Simulation summary

[DFT (r2SCAN)] amorphous Zr41Si11N48 (remark: not checked against measurements; a learned potential made the glass; so fast a quench may leave fewer than a real film has): mean number of N neighbors of a Si atom (within 2.2 Å) = 1.2